Computed values

## clean (001) surface of C54-phase TiSi₂ compared with an amorphous SiO₂ surface bearing 4.1 OH/nm², initial uptake of (1-ethyl-1,4-cyclohexadiene)(ethylbenzene)ruthenium with no inhibitor, precursor partial pressure 10 Pa
transition-state theory on rev-vdW-DF2//r²SCAN+rVV10 (no better than guessing on published processes) results
remark: this method missed its lab check on sticking probabilities; first steps on ideal surfaces, not a film's selectivity; one patch of a glass that a learned potential made; the limits are for a further step that takes 1 s or no time; the reference surface relaxed to a lower form; the slab has a lower form; this approach missed its lab check on selectivity; uptake on SiO2 is rough; uptake on TiSi2(001) may be too high
log₁₀ of uptake rate on TiSi₂(001) over SiO₂ (lower limit, 150 °C): 0.5
upper limit of log10 of the uptake rate on TiSi₂(001) over that on SiO₂ at 150 °C: 6.6
upper limit of log10 of the uptake rate on TiSi₂(001) over that on SiO₂ at 350 °C: 9.3